We ran DFT-r2SCAN on BiNbNiSe3 (space group P21/m) and found that its interband contribution to ε_2 at 3 eV is 11 and its interband contribution to ε_2 at 5 eV is 7.3.

We ran DFT-r2SCAN on AgAu5Zn3 (space group P63/mcm) and found that its 4d-projected electron count per Ag site in the occupied bands is 9.9, its occupied Ag 4d band centre relative to E_F is -4.91 eV, its 5d-projected electron count per Au site in the occupied bands is 9.8, its occupied Au 5d band centre relative to E_F is -4.79 eV, its 3d-projected electron count per Zn site in the occupied bands is 10 and its occupied Zn 3d band centre relative to E_F is -7.73 eV.

We ran DFT-r2SCAN on NbRh5Pt6 (space group Immm) and found that its ρ × λ (worst axis) is 10.4 ×10⁻¹⁶ Ω m².

When Sr3LaCr2Mo2O12 (space group Pm) is calculated with r²SCAN+U, the EFG tensor eigenvalue V_zz for La is -6.95 ×10²¹ V/m², the η of the EFG at La is 0.18, the absolute value of the nuclear quadrupole coupling constant of lanthanum is 34.6 MHz and the position of the highest-frequency peak in the lanthanum NQR spectrum is 7.39 MHz.

When CaAg9Bi2 (space group R-3m) is calculated with DFT-r2SCAN, the R(450 nm) is 52 %, the R(550 nm) is 69 %, the R(633 nm) is 74 % and the R(650 nm) is 75 %.

We ran r²SCAN+rVV10 on Cs2SnI2Br4 (space group I4/mmm) and found that its electron effective mass is 0.33 m_0.

We ran DFT-r2SCAN on CaCu5In7 (space group Imm2) and found that its R(450 nm) is 71 %, its R(550 nm) is 73 %, its R(633 nm) is 74 % and its R(650 nm) is 74 %.

When KEu2I5 (space group P21/c) is calculated with r²SCAN+rVV10, the saturation magnetization is 0.53 T.